When InGaAsP in P-4m2 (-0.75% uniaxial strain along [001]) is calculated with GGA-PBEsol (remark: without LO-TO splitting), the ω_max(Γ) is 339 1/cm.
When trigonal MgBe₅S₂Te₄ in P3m1 (+3% uniaxial strain along [0001], other dimensions held) is calculated with CHGNet 0.3.0+D3(BJ) (machine-learned potential), the strain energy per atom is 7.696 meV atom⁻¹ and the tension-positive uniaxial stress is 3.674 GPa.
We ran GGA-PBEsol on tetragonal Cd₂HgTe₃ in P4̄m2 and found that its frequency of the lowest Γ-point optical mode (negative values denote imaginary frequencies) is 20.83 1/cm, its isotropic average of the lattice thermal conductivity tensor at room temperature is 1.720 W/(m K), its lattice thermal conductivity perpendicular to the c axis at room temperature is 1.843 W/(m K), its κL,c(300 K) is 1.473 W/(m K) and its isotropic average of the lattice thermal conductivity tensor at room temperature in the absence of isotopic disorder is 1.729 W/(m K).
When monoclinic TaGaOCl₄ in C2 is calculated with rVV10, the enthalpy of formation is -1.71 eV per atom.
We ran GGA-PBEsol on tetragonal TaPd in P4/nmm and found that its e-ph resistivity at room temperature (I ∥ ab) is 13.26 uOhm cm, its c-axis resistivity due to electron-phonon scattering at room temperature is 24.92 uOhm cm, its electron-phonon coupling constant λ is 0.391 and its electron MFP at room temperature is 8.477 nm.
We ran GGA-PBEsol on Ta2CrRh9 in P-3m1 and found that its enthalpy of formation is -0.42 eV per atom.
When perovskite potassium tantalate (-2.4% uniaxial strain along [001]) is calculated with SevenNet-l3i5 (machine-learned potential), the strain energy per atom is 9.801 meV atom⁻¹ and the tension-positive uniaxial stress is -10.27 GPa.
When cubic Cs₃OI in Pm3̄m is calculated with r²SCAN (remark: doubtful), the calculated band gap Eg is 0.90 eV.
When tetragonal MgGa₂S₄ (magnesium thiogallate) in P4̄2m is calculated with PET-OMat-S (machine-learned potential), the Voigt–Reuss–Hill shear modulus is 19.23 GPa, the E_VRH is 50.48 GPa, the single-crystal elastic constant C11 is 65.21 GPa, the single-crystal elastic constant C12 is 50.19 GPa, the single-crystal elastic constant C13 is 28.60 GPa and the single-crystal elastic constant C33 is 63.22 GPa.
We ran SCAN+rVV10 on hexagonal ZrTa₂C in P6₃/mmc (remark: doubtful: it includes the strain energy of another functional's geometry) and found that its enthalpy of formation is -0.33 eV per atom.
We ran r²SCAN on hexagonal Mg₃Rh₂PtIn₃ in P6̄2m and found that its average volume per atom is 17.7 Å³ per atom.
When tetragonal Y₃Fe₂Hg in P4/mmm is calculated with PBEsol+DMFT (remark: not the ground state), the largest persistent d-electron local moment in the paramagnet is 1.198 μ_B, the largest instantaneous d-shell magnetic moment is 2.024 μ_B and the quasiparticle mass enhancement is 2.137.
We ran PET-OMat-S (machine-learned potential) on tetragonal TiCrIr₆ in P4/mmm and found that its single-crystal elastic constant C44 is 246.0 GPa, its Hill-averaged Poisson ratio is 0.230, its polycrystalline longitudinal elastic wave velocity vl is 5.485 km/s, its S-wave velocity of the polycrystalline material is 3.247 km/s and its Debye characteristic temperature from elastic data is 442.0 K.
When Ni2CuIn in P4/mmm is calculated with GGA-PBEsol, the single-crystal elastic constant C33 is 216.4 GPa, the single-crystal elastic constant C44 is 106.4 GPa, the Hill-averaged Poisson ratio is 0.311, the polycrystalline longitudinal elastic wave velocity vl is 5.211 km/s, the S-wave velocity of the polycrystalline material is 2.727 km/s and the Debye characteristic temperature from elastic data is 388.7 K.
We ran GGA-PBEsol on monoclinic In₃GaS₄ in Pm and found that its bulk modulus K is 34 GPa.
When orthorhombic SnS (tin monosulfide) in Cmc2₁ (-3% biaxial strain in the (001) plane) is calculated with r²SCAN+rVV10, the strain energy per atom is 8.978 meV atom⁻¹ and the average in-plane stress (σxx + σyy)/2 (tensile > 0) is -1.982 GPa.
When tetragonal TiTa₂Sb in P4₂/mmc is calculated with r²SCAN+D3(BJ), the average volume per atom is 17.8 Å³ per atom.
We ran HSE06+BSE on trigonal NaLiZnS₂ in P3m1 and found that its BSE refractive index at 589 nm is 2.390.
We ran HSE on Fe2Pd3Zn in P4/mmm and found that its magnetic moment per atom is 1.22 μB per atom.
When rhombohedral W₂O₃ (tungsten(III) oxide) in R3̄c is calculated with GGA-PBEsol, the enthalpy of formation is -1.63 eV per atom.
When triclinic In₅SnSb₃Te in P1 (-1.2% uniaxial strain along [010]) is calculated with r²SCAN, the strain energy per atom is 0.769 meV atom⁻¹ and the tension-positive uniaxial stress is -0.598 GPa.
We ran HSE on double perovskite Ca₂LaTaO₆ and found that its calculated band gap Eg is 5.48 eV.
When cristobalite-type PNO in I2₁2₁2₁ is calculated with r²SCAN, the lattice constant a is 4.441 Å, the cell length b is 4.770 Å, the lattice constant c is 7.015 Å, the calculated density is 2.726 g/cm3, the mean nearest-neighbour distance is 1.569 Å and the shortest N–X distance (X in the first shell) is 1.558 Å.
When hexagonal RhZn₂Ga in P6₃/mmc is calculated with HSE, the average volume per atom is 15.3 Å³ per atom.